Computed values

a free-standing (010) film of 6 cation layers cut from polar orthorhombic (Pca21) Hf0.5Zr0.5O2, polar axis c, Hf and Zr in alternate planes, with 1 × (3 O replaced by 2 N) on each face per 27 Å² cell; r2SCAN+rVV10 (remark: not checked against measurements); ⟨d_bond⟩ in cation layer 1 from the higher-E_vac face 2.077 Å; ⟨d_bond⟩ in cation layer 2 from the higher-E_vac face 2.122 Å; ⟨d_bond⟩ in cation layer 3 from the higher-E_vac face 2.141 Å; ⟨d_bond⟩ in cation layer 4 from the higher-E_vac face 2.141 Å; ⟨d_bond⟩ in cation layer 5 from the higher-E_vac face 2.156 Å; ⟨d_bond⟩ in cation layer 6 from the higher-E_vac face 2.043 Å
t-ZrO₂ (001) slab in vacuum (P42/nmc, 4 cation layers), bare slab, lateral cell dimensions optimized, areas based on the original cut, indices in the 3.6 × 3.6 × 5.2 Å basis; r2SCAN+rVV10 (remark: not checked against measurements; the film left that phase as it relaxed, and what it became depends on the search); layer-averaged bond length for cation layer 1 (layer 1 outermost, both faces averaged) 2.072 Å; layer-averaged bond length for cation layer 2 (layer 1 outermost, both faces averaged) 2.123 Å
t-HfO₂ (101) slab in vacuum (P42/nmc, 2 cation layers), Miller indices referred to a 3.6 × 3.6 × 5.2 Å cell, 4 H₂O adsorbed per 45 Å² surface cell on each side; r2SCAN+rVV10 (remark: not checked against measurements; it may have no barrier to the lower form; only metastable); layer-averaged bond length for cation layer 1 (layer 1 outermost, both faces averaged) 2.109 Å